Calculated properties

Within r2SCAN meta-GGA, BaRh6B4 [P6/mmm] is found to have a heat of formation of -0.42 eV per atom.

Ta5MoB4 [P4/m] was studied in GGA-PBE, where its heat of formation equals -0.70 eV per atom.

Within r2SCAN+U, NaLaVO4 [P4/nmm] is found to have a calculated density of 5.13 g/cm3 and an energy relative to the most stable decomposition products of 34 meV/atom.

Within r2SCAN meta-GGA, spinel zinc thioaluminate is found to have a magnetization M of 0.00 μ_B/atom.

LiTmS2 [R-3m] was studied in HSE06 hybrid DFT (remark: 4f moments left out), where its magnetization M equals 0.00 μ_B/atom.

Within r2SCAN meta-GGA, Mg16TiAl12 [I-43m] is found to have a volume of 19.3 A^3/atom.

U2CS [C2/m] was studied in r2SCAN meta-GGA, where its heat of formation equals -1.02 eV per atom.

Within r2SCAN+U+rVV10, MnTiI5 [P-1] (remark: the magnetic order is undecided) is found to have a magnetization M of 0.86 μ_B/atom.

Within HSEsol, BaEr2Se4 [Pnma] (remark: 4f levels left out) is found to have a calculated VBM–CBM gap of 1.96 eV.

Na2LiNb2O6 [R-3] was studied in r2SCAN meta-GGA, where its heat of formation equals -2.54 eV per atom.

B9O13Cl [P21] was studied in r2SCAN+rVV10, where its calculated density equals 2.60 g/cm3, its energy relative to the most stable decomposition products equals 27 meV/atom and its cohesive energy equals 6.61 eV per atom.

Within r2SCAN meta-GGA, Ho3AuO6 [P-1] (remark: 4f moments left out) is found to have a magnetization M of 0.00 μ_B/atom.